DFT results

Q: What does DFT-PBEsol give for Ca4SnGeTe6 (space group C2/m, no. 12)?
A: The bulk modulus is 43 GPa.